According to HISS, PdMn7 in Fm-3m (-2% biaxial strain in the (001) plane) has a mean density of states in a window of roughly ±0.2 eV centred on E_F of 0.390 states/eV per atom, a spin polarization near the Fermi level of -13.88 % and a maximum atom-resolved spin moment of 3.772 μ_B.
According to DFT-r2SCAN, tetragonal Sr₃Sc₂O₅Se in P4/mmm, #123 (remark: doubtful) has a conduction-band effective mass of 0.54 mₑ.
According to DFT-r2SCAN, MoFe3 in I4/mmm (remark: doubtful: it relaxed to a cell whose proportions differ from the given one's by over 8%) has an elastic constant C33 of 288.8 GPa, an elastic constant C44 of 23.36 GPa and a maximum atom-resolved spin moment of 2.528 μ_B.
According to DFT-PBEsol, rhombohedral Mg₂Pb₂SnS₅ in R3m, #160 (-1.2% uniaxial strain parallel to [0001]) has a frequency of the lowest Γ-point optical mode (negative values denote imaginary frequencies) of 38.56 cm-1.
At the DFT-r2SCAN level, trigonal Hf₆CNO in P312, #149 (-4.5% [11̄00] uniaxial strain, lateral dimensions fixed) shows a computed band gap E_g of 0.00 eV.
At the AM05 level, monoclinic SnGe₄O₉ in C2, #5 shows a conduction-band effective mass of 1.16 mₑ.
At the DFT-PBEsol level, rhombohedral KYIn₂I₆ in R3, #146 (remark: doubtful: two programs disagree under PBEsol) shows a conduction-band effective mass of 1.57 mₑ.
At the WC level, trigonal Nb₃VSi₂C₂ in P3m1, #156 (remark: doubtful: it includes the strain energy of another functional's geometry) shows an enthalpy of formation of -0.61 eV/atom.
According to AM05, tetragonal TiCuZn in P4mm, #99 has a mean density of states in a window of roughly ±0.2 eV centred on E_F of 0.952 states/eV per atom.
At the HISS level, hexagonal V₄ZnCuC₂ in P6̄m2, #187 shows a mean density of states in a window of roughly ±0.2 eV centred on E_F of 0.576 states/eV per atom.
According to vdW-DF3-opt2, rhombohedral ReB₃ (rhenium triboride) in R3̄m, #166 has an enthalpy of formation of -0.09 eV/atom.
According to HISS, Al3BN2P2 in P-4m2 (+2.4% biaxial strain in the (001) plane, other dimensions held) has a frequency of the lowest Γ-point optical mode (negative values denote imaginary frequencies) of 196.4 cm-1.
According to RPA@r2SCAN, tetragonal MgLa₂SiO₆ in I4/m, #87 has an enthalpy of formation of -3.45 eV/atom.
At the PET-OMAD-S (machine-learned potential) level, orthorhombic In₅AlN₆ in Pmm2, #25 shows a lattice thermal conductivity at room temperature, averaged over x, y and z of 42.83 W m-1 K-1 and a directionally averaged lattice thermal conductivity at room temperature without isotope scattering of 43.08 W m-1 K-1.
According to DFT-HSE06, monoclinic Y₄ScInN₆ in Pm, #6 has a highest Γ-point phonon frequency of the simulation cell of 622.1 cm-1 and an enthalpy of mixing ΔH_mix from the P2/m end members Sc₅InN₆ and Y₅InN₆ of 31.50 meV per atom.
At the r2SCAN+rVV10 level, monoclinic CdHg₂MgS₄ in Cm, #8 shows a conduction-band effective mass of 0.13 mₑ.
According to PET-OMat-S (machine-learned potential), trigonal Sn₂Pb₅Si in P3m1, #156 has an elastic constant C44 of 9.61 GPa, a Poisson's ratio (Voigt–Reuss–Hill average) of 0.377, a longitudinal sound speed in the polycrystalline material of 2.428 km s⁻¹, a polycrystalline transverse sound velocity of 1.078 km s⁻¹ and a Debye temperature from elastic constants of 107.3 K.
According to r2SCAN+SOC, tetragonal Zr₃NbN₄ in I4/mmm, #139 has an enthalpy of formation of -1.73 eV/atom.
According to DFT-PBEsol, cubic YRhTe in F4̄3m, #216 has a frequency of the lowest Γ-point optical mode (negative values denote imaginary frequencies) of 145.9 cm-1, a lattice thermal conductivity at room temperature, averaged over x, y and z of 8.105 W m-1 K-1 and a directionally averaged lattice thermal conductivity at room temperature without isotope scattering of 8.258 W m-1 K-1.
At the MACE-MPA-0 (machine-learned potential) level, MoAu6Zn in P4/mmm shows an elastic constant C44 of 33.00 GPa, a Poisson's ratio (Voigt–Reuss–Hill average) of 0.413, a longitudinal sound speed in the polycrystalline material of 3.186 km s⁻¹, a polycrystalline transverse sound velocity of 1.224 km s⁻¹ and a Debye temperature from elastic constants of 159.4 K.
At the SevenNet-0 (machine-learned potential) level, orthorhombic PtNiGeSi in Pmc2₁, #26 shows an enthalpy of formation of -0.48 eV/atom.
At the PET-MAD-S 1.6 (machine-learned potential) level, MgK2ZnH4F2 in I4/mmm shows a K_0 of 45 GPa.
At the MS2 level, trigonal Sn₂Hg₄Se₅Te in P3m1, #156 shows a mean density of states in a window of roughly ±0.4 eV centred on E_F of 0.175 states/eV per atom.
According to evGW0@r2SCAN, Li2MgZnH6 in R3 (at 3 GPa) has a computed band gap E_g of 4.85 eV.
At the DFT-r2SCAN level, diamond (carbon) (-2.4% uniaxial strain parallel to [111]) shows a frequency of the lowest Γ-point optical mode (negative values denote imaginary frequencies) of 1329 cm-1, a lattice thermal conductivity at room temperature, averaged over x, y and z of 2517 W m-1 K-1, an in-plane (⊥ c) lattice thermal conductivity at room temperature of 2454 W m-1 K-1, a c-axis lattice thermal conductivity at room temperature of 2644 W m-1 K-1 and a directionally averaged lattice thermal conductivity at room temperature without isotope scattering of 3555 W m-1 K-1. Experiment gives unstrained C (diamond, Fd-3m) a thermal conductivity of 2000 W/(m K) (293 K) and a thermal conductivity of 2000 W/(m K) (type I).
At the DFT-PBEsol level, monoclinic Mg₄Se₃Te in Cm, #8 (-1% uniaxial strain parallel to [010]) shows an E(ε) − E(0) of 0.355 meV per atom and a stress along the uniaxial loading direction (positive for tension) of -0.395 GPa.
At the DFT-PBEsol level, tetragonal TaTi₂W₃ in P4/mmm, #123 shows a K_0 of 221 GPa.
According to r2SCAN+D3(BJ)+SOC, orthorhombic W₅Ag in Cmmm, #65 (ε_biax = -1% in the (001) plane) has a mean density of states in a window of roughly ±0.2 eV centred on E_F of 0.649 states/eV per atom, an E(ε) − E(0) of 4.737 meV per atom and an average in-plane stress (tensile positive) of -5.071 GPa.
At the MS-PBEl level, tetragonal NbTaAl₆ in P4/mmm, #123 (remark: doubtful: the average over energy may be far from the value at the Fermi level itself, and can even change the other way) shows a mean density of states in a window of roughly ±0.2 eV centred on E_F of 0.137 states/eV per atom.
At the DFT-PBEsol level, trigonal In₂BSb₃ in P3m1, #156 shows a K_0 of 50 GPa.
According to DFT (LDA), Na2Tl2Se5S in Cm has a computed band gap E_g of 0.53 eV.
According to DFT-r2SCAN, Na2LaO6I in R-3 (+2% biaxial strain in the (11-20) plane) has a unit-cell edge length c of 14.38 Å, a volumetric mass density of 4.778 g/cm^3, a ⟨d_NN⟩ of 2.035 Å, a shortest La–neighbor distance in the first coordination shell of 2.384 Å, a longest La bond length in the first coordination shell of 2.432 Å and a strain perpendicular to the (112̄0) plane of -1.496 %.